Computed values

formula	space group	functional	volume [Å³ per atom]
Hf9Co2As4	P4/mbm, No. 127	GGA-PBE	18.3